Relaxed structures from a DFT study of interstitial Ti in Al4Sb3As (P-43m)

They can include metastable forms and reference structures, such as a clean host or a free molecule. Learned potentials proposed many of the starting structures, and made any amorphous part.

A periodic cell (Al24As6Sb18Ti, charge +3, net moment 1 μB), relaxed in HSE06:
49
Lattice="-6.0351 -6.0351 6.0351 -6.0351 6.0351 6.0351 -6.0351 0 -12.0703" pbc="T T T"
Al -7.519 1.46 -7.483
As -6.008 0.049 -6.092
Sb -9.105 -3.01 -6.018
Sb -9.068 3.034 -6.028
Al -10.759 -4.692 -4.702
Al -7.444 -1.339 -4.669
Al -10.675 1.462 -4.629
Al -4.61 1.464 -4.588
Sb -3.05 0.005 -3.053
Sb -12.053 -3.003 -3.034
Ti -9.057 -3.02 -3.037
Sb -6.08 -3.007 -3.018
Sb -15.085 0.004 -3.006
Sb -9.069 0.021 -3.027
Sb -12.091 3.037 -3.038
Al -13.526 1.462 -1.469
Al -10.645 4.578 -1.466
Al -4.609 -1.394 -1.436
Al -10.692 -1.338 -1.386
Al -7.46 1.461 -1.425
Sb -9.033 -3.005 -0.039
As -12.129 0.05 0.037
As -6.031 0.035 0.004
Sb -9.067 3.035 -0.025
Al -13.525 -1.458 1.445
Al -1.51 -1.469 1.433
Al -7.454 -1.397 1.443
Al -10.615 1.458 1.429
Al -4.585 1.47 1.464
Al -7.508 4.567 1.463
Sb -12.08 -3 3.017
Sb -6.051 -3.014 3.007
Sb -15.102 0.041 3.006
Sb -9.078 0.002 2.997
Sb -3.02 0.004 3.018
Sb -6.051 3.014 3.008
Al -7.532 -4.561 4.552
Al -10.59 -1.47 4.582
Al -4.646 -1.396 4.569
Al -7.517 1.469 4.553
Al -4.59 4.567 4.551
Al -13.416 1.343 4.686
As -6.069 0.035 6.01
Sb -9.097 3.018 5.993
As -6.123 5.973 5.953
Sb -9.039 -3.018 6.058
As -12.012 -0.062 6.097
Al -7.488 -1.397 7.451
Al -10.603 1.474 7.5

A periodic cell (Al24As6Sb18Ti, charge +2, net moment 2 μB), relaxed in HSE06 with forces of up to 0.11 eV/Å left:
49
Lattice="-6.0351 -6.0351 6.0351 -6.0351 6.0351 6.0351 -6.0351 0 -12.0703" pbc="T T T"
Al -7.514 1.451 -7.492
As -6.008 0.041 -6.085
Sb -9.087 -3.003 -6.044
Sb -9.064 3.027 -6.04
Al -10.706 -4.666 -4.658
Al -7.451 -1.351 -4.664
Al -10.659 1.462 -4.619
Al -4.59 1.462 -4.596
Sb -12.078 -3.001 -3.025
Ti -9.059 -3.012 -3.031
Sb -6.062 -3.001 -3.02
Sb -9.063 0.032 -3.025
Sb -3.034 0.013 -3.042
Sb -12.091 3.027 -3.035
Al -13.532 1.458 -1.469
Al -10.642 4.566 -1.46
Al -4.602 -1.4 -1.447
Al -10.695 -1.342 -1.403
Al -7.467 1.465 -1.435
Sb -9.039 -3.001 -0.037
As -12.123 0.046 0.035
As -6.03 0.032 -0.001
Sb -9.065 3.027 -0.012
Al -13.522 -1.468 1.442
Al -1.491 -1.461 1.432
Al -7.463 -1.407 1.435
Al -10.619 1.457 1.444
Al -4.583 1.47 1.457
Al -7.502 4.573 1.46
Sb -12.069 -3.008 3.011
Sb -6.048 -3.006 3.006
Sb -15.098 -0.004 3.01
Sb -9.068 0.001 3
Sb -3.023 0.001 3.01
Sb -6.045 3.018 3.009
Al -7.513 -4.561 4.562
Al -10.595 -1.465 4.58
Al -4.632 -1.403 4.571
Al -13.443 1.341 4.645
Al -7.509 1.47 4.558
Al -4.592 4.577 4.561
As -6.062 0.032 6.015
Sb -9.086 3.025 6
As -6.091 6.003 5.983
Sb -9.04 -3.012 6.051
As -12.023 -0.044 6.08
Al -7.488 -1.402 7.46
Al -10.609 1.478 7.494
Sb -9.059 0.007 9.056

A periodic cell (Al24As6Sb18Ti, charge +1, net moment 3 μB), relaxed in HSE06:
49
Lattice="-6.0351 -6.0351 6.0351 -6.0351 6.0351 6.0351 -6.0351 0 -12.0703" pbc="T T T"
Al -7.512 1.454 -7.489
Sb -9.079 -3.005 -6.064
As -6.029 0.027 -6.066
Sb -9.066 3.027 -6.04
Al -10.686 -4.624 -4.643
Al -7.455 -1.402 -4.642
Al -10.65 1.459 -4.609
Al -4.6 1.458 -4.588
Sb -12.101 -3.006 -3.028
Ti -9.061 -3.008 -3.031
Sb -6.024 -3.005 -3.028
Sb -9.062 0.027 -3.029
Sb -3.033 0.01 -3.035
Sb -12.084 3.027 -3.03
Al -13.527 1.458 -1.467
Al -10.637 4.583 -1.459
Al -10.669 -1.402 -1.416
Al -4.596 -1.416 -1.446
Al -7.478 1.458 -1.446
Sb -9.048 -3.006 0.007
As -12.098 0.026 0.009
As -6.035 0.025 -0.001
As -0.041 -0.016 -0.036
Sb -9.061 3.028 -0.016
Al -13.524 -1.454 1.439
Al -1.479 -1.452 1.444
Al -7.471 -1.418 1.444
Al -10.614 1.454 1.434
Al -7.502 4.584 1.45
Al -4.586 1.472 1.45
Sb -12.076 -3.007 3.012
Sb -6.046 -3.009 3.008
Sb -15.098 -0.005 3.007
Sb -9.062 0.009 3.005
Sb -3.029 0.008 3.01
Sb -6.046 3.025 3.009
Al -7.511 -4.566 4.562
Al -10.612 -1.45 4.572
Al -4.622 -1.416 4.571
Al -13.476 1.412 4.622
Al -7.506 1.472 4.566
Sb -9.053 -3.007 6.032
As -6.058 0.025 6.017
Sb -9.075 3.028 6.018
As -12.053 -0.016 6.051
Al -7.496 -1.417 7.461
Al -10.617 1.468 7.489
Sb -9.059 0.009 9.05
Al -10.625 -1.45 10.601

A periodic cell (Al24As6Sb18Ti, net moment 2 μB), relaxed in HSE06:
49
Lattice="-6.0351 -6.0351 6.0351 -6.0351 6.0351 6.0351 -6.0351 0 -12.0703" pbc="T T T"
Al -7.491 1.429 -7.482
Al -10.609 4.571 -7.482
As -6.012 0.007 -6.053
Sb -9.062 -3.01 -6.045
Sb -9.047 3.009 -6.031
Al -10.66 -4.638 -4.616
Al -7.444 -1.406 -4.63
Al -10.637 1.446 -4.594
Al -4.577 1.436 -4.58
Sb -12.087 -3.01 -3.011
Ti -9.048 -3.028 -3.02
Sb -9.05 0.005 -3.017
Sb -3.01 0 -3.015
Sb -12.077 3.011 -3.009
Sb -6.025 3.01 -3.02
Al -10.657 -1.406 -1.403
Al -4.59 -1.428 -1.437
Al -13.526 1.436 -1.45
Al -7.466 1.446 -1.435
Al -10.626 4.572 -1.445
Sb -9.042 -3.012 0.014
As -12.089 0.007 0.02
As -6.023 0.019 0.013
Sb -9.057 3.009 0.002
Al -13.509 -1.464 1.449
Al -7.463 -1.433 1.448
Al -10.612 1.43 1.453
Al -4.573 1.471 1.459
Al -7.493 4.57 1.452
Sb -6.032 -3.017 3.018
Sb -15.085 -0.035 3.018
Sb -9.049 -0.005 3.022
Sb -3.02 -0.005 3.019
Sb -12.053 3.026 3.016
Sb -6.032 3.018 3.019
Al -7.487 -4.567 4.581
Al -10.609 -1.467 4.581
Al -4.606 -1.431 4.593
Al -13.478 1.397 4.622
Al -7.492 1.47 4.58
Sb -9.04 -3.017 6.042
As -6.047 0.019 6.03
Sb -9.061 3.019 6.028
As -6.057 6.012 6.021
As -12.047 -0.023 6.055
Al -7.478 -1.43 7.477
Al -10.613 1.469 7.492
Al -7.494 4.567 7.494
Sb -9.059 0 9.054

A periodic cell (Al24As6Sb18Ti, charge +4), relaxed in HSE06:
49
Lattice="-6.0351 -6.0351 6.0351 -6.0351 6.0351 6.0351 -6.0351 0 -12.0703" pbc="T T T"
Sb -9.051 -0.008 -9.047
Al -7.532 1.467 -7.486
As -5.983 0.08 -6.116
Sb -9.103 -3.007 -5.997
Sb -9.073 3.031 -6.015
Al -10.768 -4.694 -4.677
Al -7.4 -1.316 -4.716
Al -10.683 1.444 -4.63
Al -4.604 1.471 -4.577
Ti -9.023 -2.987 -3.064
Sb -3.051 -0.004 -3.057
Sb -12.049 -2.994 -3.035
Sb -6.098 -3.001 -3.028
Sb -15.09 -0.005 -2.997
Sb -9.074 -0.026 -3.025
Sb -12.089 3.033 -3.04
Sb -6.057 3.03 -3.016
Al -13.527 1.459 -1.478
Al -10.646 4.568 -1.467
Al -10.724 -1.368 -1.351
Al -4.607 -1.387 -1.423
Al -7.46 1.444 -1.421
Sb -9.024 -3 -0.044
As -6.023 0.04 0.01
As -12.135 0.064 0.042
Sb -9.062 3.034 -0.031
Al -13.517 -1.462 1.439
Al -1.504 -1.466 1.428
Al -7.438 -1.383 1.449
Al -10.603 1.455 1.425
Al -4.581 1.471 1.475
Al -7.5 4.57 1.455
Sb -6.055 -3.023 3.008
Sb -9.087 -0.008 2.998
Sb -15.1 0.052 3.003
Sb -6.054 3.017 3.008
Al -7.524 1.471 4.545
Al -7.54 -4.562 4.556
Al -10.597 -1.478 4.586
Al -4.662 -1.392 4.568
Al -4.598 4.562 4.563
Al -13.433 1.338 4.688
As -6.076 0.038 6.003
Sb -9.096 3.016 5.992
As -6.123 5.981 5.953
Sb -9.041 -3.02 6.065
As -12.007 -0.055 6.092
Al -7.493 -1.384 7.44
Al -10.601 1.474 7.501

A periodic cell (Al24As6Sb18Ti, charge -2, net moment 2 μB), relaxed in HSE06:
49
Lattice="-6.0351 -6.0351 6.0351 -6.0351 6.0351 6.0351 -6.0351 0 -12.0703" pbc="T T T"
Sb -9.043 -0.002 -9.05
Al -7.474 1.457 -7.489
As -6.018 0.031 -6.054
Sb -9.082 -3.007 -6.039
Sb -9.042 3.009 -6.031
Al -10.673 -4.629 -4.63
Al -13.508 -1.422 -4.588
Al -7.442 -1.424 -4.631
Al -10.631 1.45 -4.588
Al -4.576 1.468 -4.601
Sb -12.072 -3.015 -3.028
Ti -9.048 -3.013 -3.02
Sb -6.029 -3.011 -3.007
Sb -15.081 0.004 -3.008
Sb -9.053 0.003 -3.013
Sb -3.02 0.004 -3.026
Sb -12.078 3.015 -3.012
Al -10.663 -1.431 -1.397
Al -4.594 -1.42 -1.443
Al -13.527 1.467 -1.428
Al -7.47 1.451 -1.442
Al -10.627 4.58 -1.448
Sb -9.019 -3.011 0.006
As -12.088 0.03 0.025
As -6.019 0.02 0.01
Sb -9.06 3.01 -0.002
Al -13.511 -1.457 1.453
Al -7.461 -1.423 1.455
Al -10.629 1.456 1.458
Al -4.57 1.454 1.46
Al -7.495 4.56 1.466
Sb -12.057 -3.019 3.017
Sb -6.035 -3.023 3.02
Sb -15.086 -0.01 3.019
Sb -9.057 -0.001 3.019
Sb -6.033 3.008 3.021
Al -7.481 -4.604 4.581
Al -10.591 -1.478 4.594
Al -4.608 -1.422 4.584
Al -13.464 1.406 4.633
Al -7.498 1.458 4.582
Al -4.572 4.561 4.572
Sb -9.021 -3.027 6.046
As -6.048 0.021 6.028
Sb -9.085 3.01 6.03
As -6.054 5.969 6.007
As -12.047 -0.065 6.064
Al -10.623 1.431 7.496
Al -7.509 4.556 7.481

A periodic cell (Al24As6Sb18Ti, charge -1, net moment 1 μB), relaxed in HSE06:
49
Lattice="-6.0351 -6.0351 6.0351 -6.0351 6.0351 6.0351 -6.0351 0 -12.0703" pbc="T T T"
Sb -9.052 -0.002 -9.049
Al -7.487 1.441 -7.477
Al -10.609 4.576 -7.488
Sb -9.068 -3.017 -6.047
As -6.018 0.009 -6.048
Sb -9.051 3.01 -6.033
Al -10.66 -4.635 -4.618
Al -13.512 -1.429 -4.59
Al -7.45 -1.419 -4.625
Al -10.636 1.448 -4.594
Al -4.583 1.447 -4.585
Sb -12.084 -3.019 -3.017
Ti -9.047 -3.022 -3.02
Sb -9.051 0.012 -3.016
Sb -3.014 0.003 -3.017
Sb -12.078 3.011 -3.015
Sb -6.023 3.011 -3.014
Al -10.651 -1.421 -1.407
Al -4.591 -1.427 -1.44
Al -13.52 1.446 -1.444
Al -7.467 1.448 -1.436
Al -10.629 4.566 -1.444
Sb -9.034 -3.018 0.015
As -12.085 0.008 0.017
As -6.023 0.016 0.011
Sb -9.054 3.01 0
Al -13.508 -1.472 1.449
Al -7.464 -1.429 1.449
Al -10.617 1.44 1.448
Al -4.574 1.463 1.458
Al -7.493 4.573 1.457
Sb -6.033 -3.014 3.02
Sb -15.086 -0.031 3.018
Sb -9.05 -0.001 3.018
Sb -12.053 3.017 3.02
Sb -6.033 3.019 3.02
Al -7.486 -4.575 4.581
Al -10.603 -1.463 4.584
Al -4.604 -1.428 4.592
Al -13.478 1.399 4.623
Al -7.492 1.464 4.583
Sb -9.038 -3.015 6.043
As -6.045 0.016 6.03
Sb -9.065 3.021 6.03
As -6.057 6.005 6.018
As -12.047 -0.031 6.056
Al -10.617 1.461 7.493
Al -7.498 4.571 7.492
Sb -9.053 0.004 9.055

A periodic cell (Al24As6Sb18Ti, net moment 2 μB), relaxed in HSE06:
49
Lattice="-6.0351 -6.0351 6.0351 -6.0351 6.0351 6.0351 -6.0351 0 -12.0703" pbc="T T T"
Sb -9.044 -0.003 -9.048
Al -7.482 1.465 -7.493
As -6.01 0.048 -6.066
Sb -9.082 -3.006 -6.035
Sb -9.044 3.015 -6.025
Al -10.694 -4.64 -4.651
Al -13.508 -1.424 -4.593
Al -7.427 -1.412 -4.645
Al -10.629 1.446 -4.59
Al -4.575 1.471 -4.596
Sb -12.067 -3.012 -3.029
Ti -9.049 -3.015 -3.018
Sb -6.033 -3.006 -3.004
Sb -15.074 -0.002 -3
Sb -9.052 0 -3.012
Sb -3.026 -0.002 -3.031
Sb -12.073 3.018 -3.016
Al -10.624 4.588 -1.451
Al -10.678 -1.419 -1.384
Al -4.591 -1.423 -1.438
Al -7.471 1.447 -1.441
Al -13.526 1.471 -1.434
Sb -9.02 -3.008 0.002
As -12.095 0.05 0.037
As -6.019 0.018 0.01
Sb -9.057 3.015 -0.008
Al -13.514 -1.446 1.455
Al -7.458 -1.424 1.457
Al -10.621 1.466 1.462
Al -4.569 1.451 1.461
Al -7.491 4.554 1.47
Sb -12.064 -3.016 3.017
Sb -6.035 -3.025 3.021
Sb -15.087 0.005 3.019
Sb -9.059 -0.003 3.016
Sb -6.034 2.998 3.021
Al -7.489 -4.61 4.574
Al -10.585 -1.484 4.594
Al -4.61 -1.423 4.582
Al -7.501 1.453 4.58
Al -4.575 4.553 4.567
Al -13.443 1.397 4.652
Sb -9.019 -3.033 6.048
As -6.048 0.019 6.029
Sb -9.087 3.004 6.031
As -6.067 5.959 5.993
As -12.033 -0.075 6.078
Al -10.614 1.425 7.504
Al -7.515 4.553 7.481

A periodic cell (Al24As6Sb18Ti, charge +3, net moment 1 μB), relaxed in DD-RSH-CAM:
49
Lattice="-6.0351 -6.0351 6.0351 -6.0351 6.0351 6.0351 -6.0351 0 -12.0703" pbc="T T T"
Al -7.519 1.461 -7.484
As -6.005 0.053 -6.096
Sb -9.107 -3.007 -6.02
Sb -9.069 3.034 -6.028
Al -10.761 -4.694 -4.702
Al -7.437 -1.338 -4.673
Al -10.675 1.46 -4.629
Al -4.609 1.466 -4.589
Sb -3.049 0.006 -3.054
Sb -12.058 -3 -3.036
Ti -9.059 -3.024 -3.036
Sb -6.076 -3.004 -3.017
Sb -15.085 0.005 -3.004
Sb -9.069 0.017 -3.027
Sb -12.091 3.037 -3.04
Al -13.526 1.464 -1.468
Al -10.645 4.577 -1.466
Al -4.607 -1.392 -1.435
Al -10.699 -1.337 -1.381
Al -7.46 1.459 -1.426
Sb -9.032 -3.002 -0.037
As -6.03 0.034 0.004
As -12.132 0.054 0.041
Sb -9.066 3.035 -0.026
Al -13.524 -1.46 1.445
Al -1.51 -1.469 1.431
Al -7.452 -1.396 1.444
Al -10.614 1.46 1.43
Al -4.586 1.468 1.463
Al -7.506 4.567 1.463
Sb -12.08 -3 3.019
Sb -6.051 -3.015 3.007
Sb -15.102 0.034 3.005
Sb -9.078 0.002 2.997
Sb -3.02 0.003 3.018
Sb -6.051 3.013 3.009
Al -7.532 -4.562 4.552
Al -10.59 -1.47 4.583
Al -4.648 -1.395 4.568
Al -7.516 1.468 4.554
Al -4.591 4.567 4.552
Al -13.414 1.341 4.686
As -6.069 0.034 6.01
Sb -9.097 3.017 5.992
As -6.125 5.972 5.951
Sb -9.04 -3.019 6.059
As -12.011 -0.063 6.098
Al -7.49 -1.395 7.45
Al -10.604 1.473 7.5

A periodic cell (Al24As6Sb18Ti, charge +2, net moment 2 μB), relaxed in DD-RSH-CAM:
49
Lattice="-6.0351 -6.0351 6.0351 -6.0351 6.0351 6.0351 -6.0351 0 -12.0703" pbc="T T T"
Al -7.523 1.452 -7.486
Sb -9.082 -3.006 -6.064
As -6.006 0.046 -6.086
Sb -9.068 3.03 -6.034
Al -10.718 -4.642 -4.667
Al -7.45 -1.358 -4.678
Al -10.66 1.459 -4.621
Al -4.592 1.468 -4.596
Sb -12.103 -3.003 -3.023
Ti -9.059 -3.01 -3.029
Sb -6.059 -3.002 -3.016
Sb -9.06 0.035 -3.023
Sb -3.037 0.012 -3.042
Sb -12.084 3.029 -3.039
Al -13.524 1.459 -1.476
Al -10.641 4.572 -1.461
Al -10.707 -1.355 -1.405
Al -4.603 -1.404 -1.442
Al -7.464 1.467 -1.433
Sb -9.035 -3.002 -0.029
As -12.121 0.048 0.033
As -6.03 0.032 0
Sb -9.064 3.029 -0.015
Al -13.522 -1.463 1.441
Al -1.489 -1.461 1.432
Al -7.459 -1.41 1.436
Al -10.621 1.462 1.441
Al -4.582 1.467 1.457
Al -7.503 4.57 1.463
Sb -12.072 -3.005 3.012
Sb -6.049 -3.008 3.007
Sb -15.096 0.011 3.011
Sb -9.068 0.002 2.996
Sb -3.024 -0.003 3.012
Sb -6.043 3.016 3.009
Al -7.512 -4.563 4.563
Al -10.592 -1.468 4.578
Al -4.637 -1.406 4.57
Al -7.51 1.469 4.557
Al -4.593 4.577 4.562
Al -13.424 1.339 4.669
Sb -9.042 -3.016 6.049
As -6.064 0.032 6.012
Sb -9.083 3.024 6.002
As -6.09 6.001 5.983
As -12.011 -0.058 6.092
Al -7.492 -1.404 7.452
Al -10.606 1.478 7.497
Sb -9.056 0.003 9.056

A periodic cell (Al24As6Sb18Ti, charge +1, net moment 3 μB), relaxed in DD-RSH-CAM:
49
Lattice="-6.0351 -6.0351 6.0351 -6.0351 6.0351 6.0351 -6.0351 0 -12.0703" pbc="T T T"
Al -7.511 1.453 -7.488
Sb -9.079 -3.005 -6.064
As -6.029 0.027 -6.066
Sb -9.066 3.027 -6.04
Al -10.687 -4.625 -4.644
Al -7.454 -1.401 -4.642
Al -10.65 1.458 -4.61
Al -4.601 1.457 -4.589
Sb -12.101 -3.006 -3.028
Ti -9.061 -3.008 -3.031
Sb -6.024 -3.005 -3.028
Sb -9.062 0.027 -3.029
Sb -3.033 0.01 -3.035
Sb -12.084 3.027 -3.03
Al -13.527 1.457 -1.467
Al -10.638 4.584 -1.459
Al -10.67 -1.401 -1.415
Al -4.597 -1.415 -1.445
Al -7.477 1.458 -1.445
Sb -9.048 -3.006 0.007
As -12.098 0.026 0.009
As -6.035 0.025 -0.001
As -0.041 -0.016 -0.036
Sb -9.061 3.028 -0.016
Al -13.523 -1.453 1.438
Al -1.478 -1.451 1.443
Al -7.47 -1.417 1.443
Al -10.615 1.453 1.433
Al -4.587 1.471 1.45
Al -7.501 4.585 1.449
Sb -12.076 -3.007 3.012
Sb -6.046 -3.009 3.008
Sb -15.098 -0.005 3.007
Sb -9.062 0.008 3.005
Sb -3.029 0.008 3.01
Sb -6.046 3.026 3.009
Al -7.51 -4.567 4.563
Al -10.613 -1.45 4.573
Al -4.622 -1.416 4.571
Al -13.475 1.411 4.623
Al -7.506 1.471 4.567
Sb -9.053 -3.007 6.032
As -6.058 0.025 6.017
Sb -9.075 3.028 6.018
As -12.053 -0.016 6.051
Al -7.495 -1.417 7.46
Al -10.618 1.467 7.488
Sb -9.059 0.009 9.049
Al -10.626 -1.449 10.602

A periodic cell (Al24As6Sb18Ti, net moment 2 μB), relaxed in DD-RSH-CAM:
49
Lattice="-6.0351 -6.0351 6.0351 -6.0351 6.0351 6.0351 -6.0351 0 -12.0703" pbc="T T T"
Al -7.493 1.428 -7.481
Al -10.611 4.571 -7.482
As -6.011 0.008 -6.054
Sb -9.062 -3.011 -6.047
Sb -9.048 3.01 -6.03
Al -10.664 -4.639 -4.62
Al -7.443 -1.404 -4.631
Al -10.639 1.446 -4.596
Al -4.577 1.435 -4.579
Sb -12.089 -3.011 -3.01
Ti -9.049 -3.028 -3.02
Sb -9.05 0.009 -3.017
Sb -3.01 -0.001 -3.015
Sb -12.077 3.012 -3.01
Sb -6.025 3.011 -3.019
Al -13.525 1.435 -1.451
Al -10.658 -1.404 -1.402
Al -4.59 -1.427 -1.435
Al -7.464 1.447 -1.434
Al -10.626 4.572 -1.444
Sb -9.042 -3.012 0.016
As -12.09 0.008 0.021
As -6.023 0.02 0.013
Sb -9.056 3.01 0.001
Al -13.509 -1.464 1.448
Al -7.462 -1.432 1.448
Al -10.61 1.429 1.452
Al -4.574 1.47 1.459
Al -7.491 4.57 1.452
Sb -6.032 -3.017 3.018
Sb -15.085 -0.033 3.018
Sb -9.049 -0.006 3.022
Sb -3.02 -0.006 3.018
Sb -12.05 3.024 3.016
Sb -6.032 3.017 3.019
Al -7.487 -4.567 4.581
Al -10.609 -1.468 4.583
Al -4.607 -1.431 4.593
Al -13.474 1.396 4.626
Al -7.492 1.469 4.58
Sb -9.039 -3.018 6.043
As -6.047 0.019 6.029
Sb -9.062 3.018 6.026
As -6.06 6.01 6.018
As -12.045 -0.025 6.057
Al -7.478 -1.429 7.476
Al -10.613 1.469 7.491
Al -7.494 4.567 7.492
Sb -9.059 -0.001 9.054

A periodic cell (Al24As6Sb18Ti, charge +4), relaxed in DD-RSH-CAM:
49
Lattice="-6.0351 -6.0351 6.0351 -6.0351 6.0351 6.0351 -6.0351 0 -12.0703" pbc="T T T"
Sb -9.049 -0.008 -9.046
Al -7.53 1.468 -7.486
As -5.981 0.081 -6.118
Sb -9.104 -3.007 -5.993
Sb -9.074 3.03 -6.014
Al -10.772 -4.696 -4.68
Al -7.398 -1.316 -4.718
Al -10.683 1.441 -4.63
Al -4.604 1.472 -4.579
Ti -9.027 -2.989 -3.061
Sb -3.052 -0.005 -3.059
Sb -12.047 -2.994 -3.036
Sb -6.101 -3.001 -3.027
Sb -15.09 -0.005 -2.996
Sb -9.074 -0.032 -3.025
Sb -12.088 3.034 -3.04
Sb -6.058 3.03 -3.015
Al -13.527 1.461 -1.475
Al -10.645 4.57 -1.467
Al -4.61 -1.386 -1.424
Al -7.46 1.441 -1.422
Al -10.727 -1.365 -1.348
Sb -9.022 -2.999 -0.048
As -6.022 0.041 0.011
As -12.137 0.067 0.044
Sb -9.062 3.034 -0.033
Al -13.517 -1.46 1.439
Al -1.505 -1.467 1.426
Al -7.437 -1.383 1.448
Al -10.605 1.457 1.425
Al -4.581 1.47 1.476
Al -7.499 4.57 1.453
Sb -6.054 -3.023 3.008
Sb -9.088 -0.008 2.997
Sb -15.099 0.056 3.003
Sb -6.054 3.016 3.008
Al -7.524 1.47 4.545
Al -7.541 -4.563 4.555
Al -10.597 -1.479 4.587
Al -4.662 -1.392 4.57
Al -4.599 4.562 4.564
Al -13.428 1.336 4.69
As -6.077 0.039 6.002
Sb -9.098 3.016 5.989
As -6.126 5.979 5.951
Sb -9.04 -3.02 6.067
As -12.004 -0.057 6.094
Al -7.491 -1.383 7.44
Al -10.6 1.473 7.501

A periodic cell (Al24As6Sb18Ti, charge -2, net moment 2 μB), relaxed in DD-RSH-CAM:
49
Lattice="-6.0351 -6.0351 6.0351 -6.0351 6.0351 6.0351 -6.0351 0 -12.0703" pbc="T T T"
Sb -9.043 -0.004 -9.045
Al -7.47 1.463 -7.49
As -6.008 0.043 -6.061
Sb -9.083 -3.005 -6.032
Sb -9.042 3.009 -6.028
Al -10.682 -4.639 -4.641
Al -13.508 -1.422 -4.592
Al -7.432 -1.416 -4.643
Al -10.63 1.448 -4.587
Al -4.575 1.474 -4.604
Sb -12.065 -3.012 -3.031
Ti -9.048 -3.016 -3.019
Sb -6.035 -3.008 -3.005
Sb -15.079 0.009 -3.008
Sb -9.053 -0.007 -3.013
Sb -3.023 0.007 -3.026
Sb -12.077 3.015 -3.012
Al -10.673 -1.421 -1.385
Al -4.595 -1.42 -1.439
Al -7.472 1.448 -1.444
Al -13.529 1.474 -1.424
Al -10.627 4.583 -1.447
Sb -9.018 -3.008 -0.001
As -12.098 0.043 0.033
As -6.02 0.021 0.007
Sb -9.06 3.009 -0.004
Al -7.456 -1.425 1.45
Al -13.511 -1.454 1.453
Al -4.572 1.45 1.458
Al -10.633 1.462 1.459
Al -7.494 4.558 1.468
Sb -12.059 -3.019 3.017
Sb -6.034 -3.025 3.021
Sb -15.087 -0.006 3.019
Sb -9.057 -0.003 3.012
Sb -6.035 3.003 3.022
Al -7.48 -4.607 4.583
Al -10.589 -1.478 4.595
Al -4.611 -1.422 4.589
Al -13.455 1.396 4.643
Al -7.498 1.452 4.585
Al -4.571 4.559 4.57
Sb -9.022 -3.03 6.046
As -6.046 0.021 6.032
Sb -9.083 3.008 6.03
As -6.06 5.959 6
As -12.04 -0.076 6.071
Al -10.624 1.429 7.492
Al -7.51 4.556 7.481

A periodic cell (Al24As6Sb18Ti, charge -1, net moment 1 μB), relaxed in DD-RSH-CAM:
49
Lattice="-6.0351 -6.0351 6.0351 -6.0351 6.0351 6.0351 -6.0351 0 -12.0703" pbc="T T T"
Sb -9.051 -0.003 -9.049
Al -7.487 1.441 -7.477
Al -10.611 4.575 -7.489
As -6.016 0.013 -6.051
Sb -9.069 -3.017 -6.048
Sb -9.051 3.01 -6.032
Al -10.666 -4.638 -4.623
Al -7.446 -1.416 -4.629
Al -10.637 1.447 -4.595
Al -4.583 1.447 -4.585
Sb -12.085 -3.019 -3.018
Ti -9.047 -3.023 -3.02
Sb -15.089 0.003 -3.015
Sb -9.051 0.012 -3.016
Sb -3.014 0.002 -3.018
Sb -12.078 3.012 -3.015
Sb -6.024 3.012 -3.014
Al -10.655 -1.418 -1.403
Al -4.591 -1.425 -1.438
Al -13.52 1.447 -1.445
Al -7.466 1.448 -1.435
Al -10.63 4.567 -1.444
Sb -9.033 -3.017 0.016
As -12.088 0.012 0.02
As -6.022 0.016 0.011
Sb -9.054 3.011 0
Al -13.508 -1.471 1.448
Al -7.461 -1.428 1.449
Al -10.616 1.44 1.448
Al -4.575 1.462 1.459
Al -7.492 4.572 1.458
Sb -6.033 -3.015 3.02
Sb -15.086 -0.03 3.018
Sb -9.05 -0.002 3.018
Sb -12.052 3.018 3.021
Sb -6.033 3.017 3.02
Al -7.487 -4.576 4.582
Al -10.602 -1.463 4.586
Al -4.606 -1.426 4.591
Al -13.473 1.397 4.628
Al -7.492 1.463 4.582
Sb -9.037 -3.017 6.045
As -6.046 0.016 6.03
Sb -9.066 3.02 6.028
As -6.06 6.001 6.015
As -12.044 -0.035 6.059
Al -7.477 -1.427 7.479
Al -10.616 1.46 7.492
Al -7.5 4.57 7.49

A periodic cell (Al24As6Sb18Ti, net moment 2 μB), relaxed in DD-RSH-CAM:
49
Lattice="-6.0351 -6.0351 6.0351 -6.0351 6.0351 6.0351 -6.0351 0 -12.0703" pbc="T T T"
Sb -9.043 -0.003 -9.048
Al -7.481 1.464 -7.492
As -6.01 0.048 -6.066
Sb -9.082 -3.006 -6.035
Sb -9.044 3.015 -6.025
Al -10.695 -4.64 -4.651
Al -13.508 -1.424 -4.594
Al -7.427 -1.412 -4.646
Al -10.63 1.445 -4.591
Al -4.576 1.47 -4.597
Sb -12.067 -3.012 -3.029
Ti -9.049 -3.015 -3.018
Sb -6.033 -3.006 -3.004
Sb -15.074 -0.002 -3
Sb -9.052 0 -3.013
Sb -3.026 -0.002 -3.032
Sb -12.073 3.018 -3.016
Al -10.625 4.589 -1.45
Al -10.679 -1.418 -1.383
Al -4.592 -1.422 -1.437
Al -7.47 1.446 -1.44
Al -13.525 1.471 -1.433
Sb -9.02 -3.008 0.002
As -12.095 0.05 0.037
As -6.019 0.018 0.01
Sb -9.057 3.015 -0.008
Al -13.513 -1.446 1.454
Al -7.457 -1.424 1.456
Al -10.622 1.465 1.461
Al -4.57 1.451 1.46
Al -7.49 4.554 1.469
Sb -12.064 -3.016 3.017
Sb -6.035 -3.025 3.021
Sb -15.087 0.005 3.019
Sb -9.059 -0.004 3.016
Sb -6.034 2.998 3.021
Al -7.489 -4.611 4.574
Al -10.586 -1.483 4.595
Al -4.61 -1.422 4.583
Al -7.5 1.453 4.581
Al -4.576 4.553 4.568
Al -13.442 1.396 4.653
Sb -9.019 -3.033 6.048
As -6.048 0.019 6.029
Sb -9.087 3.004 6.031
As -6.067 5.959 5.993
As -12.033 -0.075 6.078
Al -10.615 1.424 7.503
Al -7.514 4.553 7.48
